First-principles data

compound  symmetry  system  method  remark  result
SrIn$_{2}$SnO$_{6}$(11$\bar{2}$0) surface  R$\bar{3}$  8.3 Å film  r²SCAN  -  specific surface energy 1.14 J/m^2
PtCuGa$_{4}$(101) surface  P4/mmm  10.1 Å film  GGA-PBEsol  -  work function Φ 4.31 eV
Sr$_{2}$AuGa$_{4}$Ge$_{3}$  P$\bar{4}$m2  neutral interstitial strontium, 40-atom cell, from the pure elements  vdW-DF2  doubtful: it includes the strain energy of another functional's geometry  E$_{f}$ 3.20 eV
Pd7Cu2  P-31m  -  AM05  -  electronic DOS in a window of about ±0.4 eV centered on the Fermi energy 1.377 states/eV per atom
Mg2PtPd3  Cmmm  -  optB88-vdW  -  electronic DOS in a window of about ±0.2 eV centered on the Fermi energy 0.461 states/eV per atom
HgGeSe  Pmn21  (110) surface, 16.6 Å film  DFT-LDA  -  CBM depth below vacuum 4.72 eV
HfZr$_{3}$Se$_{6}$Te$_{2}$  P3m1  sulfur at the selenium position (site 2 of 6), 1 in 24  r2SCAN+D3(BJ)  -  lattice parameter a 3.820 Å; lattice parameter c 25.36 Å; average distance from the dopant site to its 3 nearest neighbors 2.536 Å; lattice volume change on a per-atom basis -0.290 %
NiAu$_{3}$(110) surface  P4/mmm  6.1 Å film  GGA-PBEsol  -  specific surface energy 1.47 J/m^2
Fr$_{2}$WOCl$_{5}$  I4mm  fluorine at the oxygen position, 1 in 4  r2SCAN+rVV10  -  electronic DOS in a window of about ±0.4 eV centered on the Fermi energy 0.436 states/eV per atom
SrCaSn2O6  Pmn21  Na substituting for Ca, 1 in 4  DD-PBE0  doubtful  total magnetization of the cell 0.500 Bohr magnetons; largest local magnetic moment (spin contribution) 0.045 Bohr magnetons
MoCrPt$_{14}$  P4/mmm  neutral platinum vacancy defect (site 4 of 5), 32-atom cell, from the pure elements  GGA-PBEsol  -  E$_{f}$ 1.45 eV
Y$_{6}$Rh$_{5}$Ga  C2/m  neutral yttrium vacancy defect (next to 2 Ga, 6 Rh and 6 Y), 24-atom cell, from the pure elements  SevenNet-0 (machine-learned potential)  -  E$_{f}$ 1.64 eV